DFT results

r2SCAN+rVV10 run on tetragonal intermetallic CuHg2 [P4/mmm] finished: flat-surface absorptance averaged over the solar spectrum = 22 %, localised surface plasmon Q factor (−ε1/ε2) for 633 nm light = 0.91, 633 nm reflectivity = 72 %
DFT (r2SCAN) run on Rb2Ag3P2 [P3m1] finished: formation energy per atom = -0.26 eV atom⁻¹
DFT (r2SCAN) run on trigonal potassium zinc aluminum arsenide (K2Zn2AlAs3) [P3m1] finished: maximum zone-center phonon frequency without the nonanalytic correction = 353 cm-1, strongest Raman mode frequency = 256 cm-1, Raman scattering efficiency of the strongest peak above 50 cm⁻¹ = 1374.5 10⁻⁹ per cm and steradian, combined scattering efficiency of all Raman peaks above 50 cm⁻¹ (longitudinal optical phonons omitted) = 2856.8 10⁻⁹ per cm and steradian, fraction of the total integrated Raman intensity in the strongest peak = 48 %
DFT (r2SCAN) run on tetragonal lithium tantalum tungsten oxide (LiTaWO6) [P42nm] finished: formation energy per atom = -2.64 eV atom⁻¹